Calculated properties

Q: What does r2SCAN+rVV10 give for the reaction HfCp2Cl2 → Hf(C5H5)Cl2* + C5H5* (with further changes of bonds; HfCp2Cl2 = dichlorobis(cyclopentadienyl)hafnium) on bare C54 TiSi2(001) surface (surface cell area 1.57 nm²) (remark: not checked against measurements; other bonds change too; the slab has a lower form)?
A: The energy change of reaction from isolated reactants to adsorbed products is -3.03 eV.

Task: estimate the ωB97M-V//ωB97X-D3(BJ) result for the gas-phase reaction MoOCl4 + Si(OCH3)(OSiH3)3 → MoO(OSi(OSiH3)3)Cl3 + CH3Cl (second reactant: a molecular model of a methoxy group; surface modeled: silica).
Answer: Eckart tunneling coefficient of the highest-lying transition state at 100 °C 1.3, Eckart tunneling coefficient of the highest-lying transition state at 200 °C 1.2, Eckart tunneling coefficient of the highest-lying transition state at 300 °C 1.1 and Eckart tunneling coefficient of the highest-lying transition state at 400 °C 1.1

Task: estimate the DFT-r2SCAN result for an O atom (bonded to 1 In, 1 Ga and 1 Zn; to 2 In, 1 Ga and 1 Zn without the defect; 2.92 Å from the defect) at an O vacancy (charge +2; the missing O was bonded to 1 In, 1 Ga and 1 Zn; nearest metals Zn at 2.3 Å, Zn at 2.8 Å, Ga at 3.0 Å, Ga at 3.0 Å and In at 3.2 Å) in amorphous InGaZnO4 generated with a cooling rate of 3 K/ps (remark: not checked against measurements; a learned potential made the glass; without the cell's charged background, about 0.2 eV higher per unit of positive charge; with the core hole its sign may differ).
Answer: initial-state ΔBE(O 1s) vs. the O mean in the defect-free film 0.04 eV and change in the atom's initial-state O 1s binding energy on introducing the defect -0.34 eV

Task: estimate the RPBE//rev-vdW-DF2 result for the reaction CH4* → CH3* + H* on Al/Ni-terminated NiAl(110) precovered with 12.8 Al per nm² (0.94 nm² cell) (remark: not checked against measurements; the surface itself rearranges).
Answer: energy of reaction with all species adsorbed separately 0.21 eV

Q: What does r2SCAN+rVV10 give for one CH4 molecule in Si30C10O55H30 supercell representing OSG (SiCOH) with 1 terminal methyl per 3 Si (at the transition state in the bottleneck of one cell, centered 1.27 Å from the nearest atom of the unperturbed glass, shortest contact H···H 2.01 Å) (remark: the glass is a bond-switching model)?
A: The net Bader charge on the molecule is 0.00 e, the length of the molecule's longest bond is 1.090 angstrom, the maximum displacement d_max of any glass atom is 2.36 angstrom and the deformation energy of the glass is 0.54 eV.

Q: What does transition-state theory on r2SCAN+rVV10 give for the reaction [C2H5O]* + Mo(CO)6 → [C2H5O]Mo(CO)5* + CO at a full inhibitor layer of ethanol (bound by EtOH → C2H5O* + ½ H2; 6.7 per nm²) on bare W(110) (1.48 nm² cell, gas at 10 Pa) (remark: not checked against measurements; from a constrained structure, not a true saddle; with estimated vibrations)?
A: The log₁₀ of the Arrhenius prefactor for the surface reaction starting from the adsorbed state, in s⁻¹, at 250 °C is 10.0 and the base-10 logarithm of the unimolecular rate constant from the adsorbed state in s⁻¹ at 250 °C is -35.1.

Task: estimate the RPBE//rev-vdW-DF2 result for the elementary step CH3NCH2* → CH3NCH* + H* at the Al/Co-terminated (110) surface of CoAl (remark: not checked against measurements).
Answer: energy of reaction with all species adsorbed separately -0.54 eV

Task: estimate the r2SCAN on r2SCAN+rVV10 geometries result for a C atom (bonded to 3 H and N; one of 3 alike) of intact adsorbed Hf(NEtMe)4 on hydroxylated monoclinic HfO2(-111), with 2.3 terminal OH and 2.3 bridging OH per nm² (coverage 0.76 per nm²).
Answer: ground-state QTAIM charge of C 0.40 e, q_Bader(C) with the core hole (hole charge included) -0.75 e, screening electrons gained by the adsorbate with the core hole (Bader count, which overstates charge transfer) 0.17 and difference between the highest and lowest initial-state C 1s shifts of like atoms 0.30 eV

Q: What does r2SCAN+rVV10 on rescaled r2SCAN geometries give for chlorine trapped by the nitrogen vacancy in tantalum nitride TaN (space group No. 189) (Cl adjacent to 5 Ta and 4 N, including the cost of creating the N vacancy, relative to gas-phase Cl2 and pure nitrogen) (remark: not checked against measurements)?
A: The solution energy without ZPE correction is 6.73 eV and the dissolution energy with r2SCAN zero-point correction is 6.79 eV.

Task: estimate the DFT-r2SCAN result for an In atom (bonded to 6 O at 2.09 to 2.62 Å) in amorphous In-Ga mixed oxide with a molar In-to-Ga ratio of 1:2 (pristine structure from quench run 2) (remark: such values missed their lab check, which had only other elements; a learned potential made the glass).
Answer: ¹¹⁵In NQCC (C_Q) 247 MHz and asymmetry parameter of the nuclear quadrupole interaction 0.39

Task: estimate the rev-vdW-DF2//r2SCAN+rVV10 result for the etch step (*Si)SiF3 + HF(g) → *SiH + SiF4(g) (HF breaking the last Si-Si back bond; once the site has reacted with 2 F2; Ge in place of one of the site's Si neighbours) on F-terminated Si(100)-(2×1), one F per dimer atom (1.18 nm² supercell) (remark: r2SCAN+rVV10 missed its lab check on barriers).
Answer: E(TS) − E(adsorbed state) 1.31 eV, apparent activation barrier relative to the separated reactants 1.10 eV, E_TS − E_products(ads) 2.73 eV and highest overall barrier between any state and a later state, with the desorption step counted 1.31 eV

Task: estimate the DFT (LDA) result for Zr-substituted wurtzite GaN (cation-site fraction 6.25%) with compensating cation vacancies (cation-site fraction 2.08%) (fully relaxed, single Ga44Zr3N48 SQS, single domain) (remark: not checked against measurements).
Answer: e33 0.97 C m⁻², e31 -0.43 C m⁻², e15 -0.33 C m⁻² and piezoelectric modulus e31,f of a laterally clamped film -0.71 C m⁻²

Q: What does rev-vdW-DF2//r2SCAN+rVV10 give for the reaction HF(g) → HF(surface, split or whole) on pristine MgO(100) after adsorption of 17.0 HF/nm² (1.41 nm² supercell) (remark: not checked against measurements; a rebuilt layer, which a real surface needn't reach)?
A: The mean differential reaction energy over the range from zero to this coverage is -1.48 eV and the mean energy change of the reaction on going from 11.4 nm⁻² to this coverage is -1.27 eV.

Task: estimate the rev-vdW-DF2//r2SCAN+rVV10 result for the etch reaction Co(s) + 2 HCl(g) + TMEDA(g) → CoCl2(TMEDA)(g) + H2(g) (TMEDA = tetramethylethylenediamine) of bulk-phase Co (space group P63/mmc) (remark: only r2SCAN+rVV10 has a lab check's verdict).
Answer: overall reaction energy, normalized per atom removed -0.60 eV

Task: estimate the r2SCAN+rVV10//rev-vdW-DF2 result for the reaction TiCpCl3* + SiI3* → TiCpCl2* + SiClI3* on Si-terminated TiSi(210) (axes b < c < a) (remark: the same calculation in rev-vdW-DF2 missed its lab check; an adsorbate has partly split; a lower path, on which other bonds change too, may exist; a much lower path may exist; further bonds break past the saddle).
Answer: E_act vs. separately adsorbed reactants 1.10 eV

Task: estimate the DFT-PBEsol result for Si substituting for Co at the coincidence interface of Si-terminated CoSi2(111) with Ta-terminated WC-type TaN(0001) (one antisite atom per 0.86 nm², 7:12 coincidence of surface cells, 10.9° rotation, TaN strained by -2.2% and -2.2%) (remark: the same calculation in r2SCAN missed its lab check; an idealized interface, with no sites tried inside the TaN; the conductor would break within itself first).
Answer: Rice–Wang ΔW_sep per antisite atom, antisite on the TaN fracture surface (negative = embrittling) 0.27 eV

Task: estimate the r2SCAN-D4//ωB97X-D3(BJ) result for the gas-phase dissociative electron attachment e⁻ + Ta(OMe)5 → Ta(OMe)4 + OCH3⁻ (remark: not checked against measurements).
Answer: thermodynamic energy threshold E_thr at 0 K 2.89 eV

Task: estimate the r2SCAN+rVV10 result for Zn,O-codoped wurtzite Al0.75Sc0.25N with 4.17% of the cation sites occupied by Zn and 4.17% of the anion sites by O (fully relaxed, single Al34Sc12Zn2N46O2 SQS).
Answer: clamped static relative permittivity perpendicular to the c axis 9.17 and low-frequency dielectric constant for E ∥ c, clamped cell 12.08

Q: What does scalar-relativistic PBE0 give for a two-atom system of uncharged Fe and Cd in free space (most stable electronic state found, E = 0 for the dissociated atoms) (remark: not checked against measurements)?
A: The pair interaction energy at an interatomic distance of 0.3 Å is 7979.4 eV, the pair interaction energy at an interatomic distance of 0.35 Å is 5366.8 eV, the pair interaction energy at an interatomic distance of 0.4 Å is 3737.4 eV, the pair interaction energy at an interatomic distance of 0.45 Å is 2691.4 eV, the pair interaction energy at an interatomic distance of 0.5 Å is 1979.7 eV and the pair interaction energy at an interatomic distance of 0.6 Å is 1050.7 eV.

Task: estimate the LAK on r2SCAN geometries result for an O atom (of a hydroxyl; neighbours Zn at 1.99 Å (which has 4 O), Zn at 2.02 Å (4 O), Zn at 2.14 Å (4 O); H at 0.966 Å; 0.97 Å from the defect) at interstitial H (charge -1; as a hydroxyl; nearest metals Zn at 2.5 Å, Zn at 2.5 Å, Zn at 2.5 Å, Ga at 3.2 Å and Ga at 3.2 Å) in amorphous InGaZnO_x (In/Ga/Zn molar ratio 1/2/1) (remark: such values missed their lab check; a learned potential made the glass; metals trap two of the electrons, and in HSE06 such forms are almost never as stable as charge +1; includes a lasting rearrangement of the glass).
Answer: oxygen-17 quadrupolar coupling C_Q -6.77 MHz and asymmetry parameter of the nuclear quadrupole interaction 0.21

Q: What does PBE0-D3(BJ)//ωB97X-D3(BJ) give for the reactant complex of the gas-phase protolysis RhCl(PF3)2 + HI → RhI(PF3)2 + HCl (singlet) (remark: not checked against measurements)?
A: The ΔH_298 with respect to the isolated reactants is -80.5 kJ/mol.

Q: What does HSE06 on r2SCAN geometries give for a Ga atom (bonded to 5 O; to 4 O without the defect; 3.61 Å from the defect) at interstitial H (charge -1; as a hydroxyl; nearest metals Ga at 2.4 Å, Ga at 2.4 Å, Ga at 2.8 Å, Ga at 3.0 Å and Ga at 3.3 Å) in amorphous Ga2O3 (remark: such values missed their lab check; a learned potential made the glass; metals trap two of the electrons, and in HSE06 such forms are almost never as stable as charge +1; includes a lasting rearrangement of the glass)?
A: The ⁷¹Ga quadrupole coupling constant (C_Q) is 12.7 MHz.

Task: estimate the RPBE result for the Li-Pd-In compound Li2PdIn (space group No. 216) (remark: not checked against measurements).
Answer: total Fermi surface area, summed over both spins 32.3 Å⁻², mean Fermi velocity v_F 9.15 ×10⁵ m/s and N(E_F) 0.391 states/(eV atom)

Task: estimate the LAK on r2SCAN geometries result for Al-doped ZnO (P63mc, 2.78% of Zn sites substituted, 1.2×10²¹ cm⁻³) (periodic dopants in the neutral charge state, lattice vectors of the r2SCAN-relaxed undoped host, spin-orbit effects omitted) (remark: the same calculation in HSE06 missed its lab check).
Answer: computed band gap change of the undoped host at the same electron concentration in a jellium background -0.009 eV, absorption-edge upshift ΔE (undoped host + jellium, same electron concentration n) 1.313 eV, electron effective mass from the plasma frequency (undoped host in jellium, same n) 0.469 m_0 and unscreened ħω_p (undoped host, same electron count, jellium background) 1.86 eV